Relaxed structures from a DFT study of Ga at the Σ13 (510)[001] symmetric tilt grain boundary in bcc Mo

They can include metastable forms and reference structures, such as a clean host or a free molecule. Learned potentials proposed many of the starting structures, and made any amorphous part.

A slab (1 Ga and 125 Mo atoms), relaxed in r2SCAN with the first 18 atoms held:
126
Lattice="4.7262 8.0329 0 -4.7262 8.0329 0 0 0 38.15" pbc="T T F"
Mo -0.001 0.581 16.855
Mo -1.576 8.614 16.855
Mo 1.574 8.614 16.855
Mo -0.001 3.778 17.191
Mo -1.576 11.811 17.191
Mo 1.574 11.811 17.191
Mo -3.152 6.834 18.464
Mo -0.001 6.834 18.464
Mo 3.15 6.834 18.464
Mo -3.152 9.975 18.459
Mo -0.001 9.975 18.459
Mo 3.15 9.975 18.459
Mo -0.001 3.777 19.731
Mo -1.576 11.81 19.731
Mo 1.574 11.81 19.731
Mo -0.001 0.579 20.065
Mo -1.576 8.612 20.065
Mo 1.574 8.612 20.065
Ga 1.573 4.288 6.399
Mo -1.54 4.225 6.502
Mo -0.041 12.258 6.502
Mo 1.573 7.329 7.103
Mo -1.611 7.442 7.121
Mo 0.03 15.474 7.121
Mo 1.573 10.569 7.513
Mo -0.043 2.494 7.584
Mo -1.538 10.527 7.584
Mo -3.153 5.567 8.086
Mo -0.021 5.6 8.141
Mo 3.167 5.6 8.141
Mo -3.153 8.621 8.739
Mo 0.01 8.633 8.739
Mo 3.136 8.633 8.739
Mo -1.581 3.687 9.403
Mo 1.573 3.691 9.352
Mo 0.001 11.72 9.403
Mo -1.58 6.792 10.054
Mo 1.573 6.783 10.066
Mo 0 14.825 10.054
Mo -0.007 1.845 10.631
Mo -1.573 9.877 10.631
Mo 1.573 9.871 10.613
Mo 0.001 4.945 11.225
Mo -1.581 12.978 11.225
Mo 1.573 12.979 11.222
Mo -3.153 8.032 11.88
Mo -0.002 8.026 11.867
Mo 3.148 8.027 11.867
Mo 1.573 3.092 12.445
Mo -1.577 3.085 12.461
Mo -0.002 11.118 12.461
Mo -1.576 6.176 13.136
Mo 1.573 6.177 13.145
Mo -0.003 14.21 13.136
Mo -0.002 1.223 13.724
Mo -1.577 9.256 13.724
Mo 1.574 9.259 13.72
Mo -0.001 4.346 14.279
Mo -1.578 12.379 14.279
Mo 1.574 12.381 14.281
Mo -3.152 7.411 15.017
Mo -0.002 7.41 15.005
Mo 3.15 7.41 15.005
Mo -3.152 10.498 15.475
Mo -0.001 10.495 15.479
Mo 3.149 10.495 15.479
Mo -1.576 5.631 16.264
Mo 1.574 5.632 16.273
Mo -0.002 13.664 16.264
Mo -1.576 5.631 20.656
Mo 1.574 5.629 20.658
Mo -0.002 13.664 20.656
Mo -3.152 10.498 21.437
Mo -0.001 10.498 21.437
Mo 3.149 10.498 21.437
Mo -3.152 7.41 21.909
Mo -0.002 7.41 21.91
Mo 3.15 7.41 21.91
Mo -0.001 4.347 22.64
Mo -1.577 12.38 22.64
Mo 1.574 12.38 22.64
Mo -0.002 1.225 23.199
Mo -1.577 9.258 23.199
Mo 1.574 9.259 23.199
Mo -1.577 6.183 23.797
Mo 1.574 6.183 23.797
Mo -0.002 14.216 23.797
Mo -1.577 3.096 24.465
Mo 1.574 3.095 24.465
Mo -0.002 11.129 24.465
Mo -3.152 8.027 25.034
Mo -0.002 8.027 25.034
Mo 3.149 8.027 25.034
Mo -0.002 4.946 25.68
Mo -1.577 12.979 25.68
Mo 1.574 12.979 25.68
Mo -0.002 1.853 26.3
Mo -1.577 9.886 26.3
Mo 1.574 9.886 26.3
Mo -1.577 6.796 26.915
Mo 1.574 6.796 26.915
Mo -0.002 14.829 26.915
Mo -1.577 3.699 27.545
Mo 1.573 3.699 27.545
Mo -0.002 11.732 27.545
Mo -3.153 8.648 28.105
Mo -0.002 8.649 28.105
Mo 3.149 8.649 28.105
Mo -3.153 5.543 28.745
Mo -0.002 5.543 28.745
Mo 3.149 5.543 28.745
Mo -0.002 2.454 29.432
Mo -1.577 10.486 29.432
Mo 1.574 10.486 29.432
Mo -1.577 7.431 30.032
Mo 1.574 7.431 30.032
Mo -0.002 15.464 30.032
Mo -1.577 4.387 30.625
Mo 1.573 4.387 30.625
Mo -0.002 12.42 30.625
Mo -3.152 9.245 31.053
Mo -0.003 9.244 31.053
Mo 3.149 9.247 31.052
Mo -3.153 6.082 31.649
Mo -0.002 6.082 31.649
Mo 3.149 6.081 31.649

A slab (1 Ga and 126 Mo atoms), relaxed in r2SCAN with the first 18 atoms held:
127
Lattice="4.7262 8.0329 0 -4.7262 8.0329 0 0 0 38.15" pbc="T T F"
Mo -0.001 0.581 16.855
Mo -1.576 8.614 16.855
Mo 1.574 8.614 16.855
Mo -0.001 3.778 17.191
Mo -1.576 11.811 17.191
Mo 1.574 11.811 17.191
Mo -3.152 6.834 18.464
Mo -0.001 6.834 18.464
Mo 3.15 6.834 18.464
Mo -3.152 9.975 18.459
Mo -0.001 9.975 18.459
Mo 3.15 9.975 18.459
Mo -0.001 3.777 19.731
Mo -1.576 11.81 19.731
Mo 1.574 11.81 19.731
Mo -0.001 0.579 20.065
Mo -1.576 8.612 20.065
Mo 1.574 8.612 20.065
Mo -1.576 4.219 6.506
Mo 1.575 4.22 6.506
Mo -0.001 12.252 6.506
Mo -1.575 7.398 7.108
Mo 1.575 7.394 7.108
Mo -0.002 15.43 7.108
Mo -0.001 2.528 7.527
Mo -1.576 10.561 7.527
Mo 1.575 10.561 7.527
Mo -3.151 5.579 8.118
Mo -0.001 5.579 8.119
Mo 3.15 5.579 8.119
Mo -3.151 8.633 8.734
Mo -0.001 8.633 8.734
Mo 3.15 8.633 8.734
Mo -1.576 3.691 9.407
Mo 1.575 3.691 9.407
Mo 0 11.724 9.407
Mo -1.576 6.795 10.054
Mo 1.575 6.795 10.054
Mo -0.001 14.828 10.054
Mo -0.001 1.84 10.616
Mo -1.576 9.873 10.616
Mo 1.575 9.873 10.616
Mo -0.001 4.947 11.226
Mo -1.576 12.98 11.226
Mo 1.575 12.98 11.226
Mo -3.152 8.029 11.87
Mo -0.001 8.029 11.87
Mo 3.15 8.029 11.87
Mo -1.576 3.088 12.464
Mo 1.575 3.088 12.464
Mo -0.001 11.12 12.464
Mo -1.576 6.18 13.14
Mo 1.575 6.18 13.14
Mo -0.001 14.213 13.14
Mo -0.001 1.228 13.719
Mo -1.576 9.261 13.719
Mo 1.575 9.261 13.719
Mo -0.001 4.349 14.279
Mo -1.576 12.382 14.279
Mo 1.575 12.382 14.279
Mo -3.152 7.412 15.007
Mo -0.001 7.412 15.007
Mo 3.15 7.412 15.007
Mo -3.151 10.495 15.479
Mo -0.001 10.496 15.479
Mo 3.15 10.495 15.478
Mo -1.576 5.632 16.269
Mo 1.575 5.632 16.269
Mo -0.001 13.665 16.269
Mo -1.576 5.631 20.656
Mo 1.574 5.631 20.656
Mo -0.001 13.664 20.659
Mo -3.151 10.5 21.436
Mo -0.001 10.499 21.437
Mo 3.15 10.5 21.436
Mo -3.152 7.412 21.91
Mo -0.001 7.412 21.91
Mo 3.15 7.412 21.91
Mo -0.001 4.351 22.641
Mo -1.577 12.384 22.639
Mo 1.575 12.384 22.639
Mo -0.001 1.23 23.198
Mo -1.577 9.262 23.198
Mo 1.575 9.262 23.198
Mo -1.576 6.186 23.793
Mo 1.575 6.186 23.793
Mo -0.001 14.22 23.796
Mo -1.574 3.098 24.463
Mo 1.573 3.098 24.463
Mo -0.001 11.131 24.464
Mo -3.15 8.034 25.036
Mo -0.001 8.032 25.036
Mo 3.149 8.034 25.036
Mo -0.001 4.952 25.681
Mo -1.576 12.984 25.678
Mo 1.575 12.984 25.678
Mo -0.001 1.862 26.303
Mo -1.576 9.893 26.301
Mo 1.574 9.893 26.301
Mo -1.575 6.805 26.911
Mo 1.574 6.805 26.911
Mo -0.001 14.843 26.913
Mo -1.584 3.712 27.546
Mo 1.583 3.712 27.546
Mo -0.001 11.743 27.537
Mo -3.141 8.655 28.116
Mo 0 8.654 28.11
Mo 3.14 8.655 28.116
Mo -3.158 5.557 28.734
Mo 0 5.551 28.742
Mo 3.157 5.557 28.734
Mo -0.001 2.452 29.42
Mo -1.562 10.492 29.429
Mo 1.561 10.492 29.429
Mo -1.564 7.426 30.036
Mo 1.563 7.426 30.036
Mo -0.001 15.482 30.031
Mo -1.618 4.381 30.616
Mo 1.617 4.381 30.616
Mo -0.001 12.454 30.601
Mo -0.001 9.187 31.07
Mo -3.158 9.314 31.109
Mo 3.157 9.315 31.109
Mo -3.158 6.181 31.645
Mo 3.157 6.18 31.645
Mo -0.001 5.986 31.679
Ga 0 3.092 32.27
